Calculated properties

formula, space group, system, functional, remark, EA [eV], experiment
titanium dioxide(10-11) surface, No. 180, 7.8 Å thick film, PW91, -, 4.5, "TiO2 (phase not stated): electron affinity 4.2 eV (approximate, solar cell photoanode)"
BiInSe3, No. 160, "sheet, N = 3 layers", HSE06@PBE, doubtful, 4.4, -
bismuth oxyselenide(1 0 1) surface, No. 139, 3.7 Å thick film, GGA-PBEsol, -, 3.4, -
rutile-type silica(1 0 0) surface, -, 14.7 Å thick film, HSE06@PBE, -, 3.3, "SiO2 (amorphous): electron affinity 0.9 eV (300 K, approximate)"
NaAlGe(1 0 0) surface, No. 129, 4.2 Å thick film, GGA-PBE, -, 3.0, -
Al4P3As, R3m, "(11-20) surface, 9.8 Å film", GGA-PBE, -, 4.6, -
cadmium iodide, No. 166, "sheet, 1-layer", r2SCAN+rVV10, -, 3.8, -
LiGaO2, Pna21, "(100) surface, 10.8 Å film", LDA, -, 4.1, -
YSc2N3(0 0 1) surface, No. 63, 9.3 Å thick film, r²SCAN, -, 2.8, -
Sb2Se2Te, No. 160, "sheet, 1-layer", PBE+D3(BJ), doubtful, 4.2, -
baddeleyite-type hafnium oxide(0 1 0) surface, -, 10.3 Å thick film, GGA-PBEsol, -, 1.8, HfO2 (phase not stated): electron affinity 2.7 eV
Bi2Sb2Te5Se, -, sheet, r²SCAN, doubtful, 4.3, -
CsBaI3, Pnma, "(010) surface, 7.9 Å film", GGA-PBEsol, -, 2.0, -
AlP, -, "(110) film, about 10 Å thick", GGA-PBE, -, 4.7, -
CdInAlO4, R3m, "(11-20) surface, 6.6 Å film", PBE+D3, -, 4.8, -
WMoO4Br4, Pm, "sheet, 2 layers", optB88-vdW, -, 6.2, -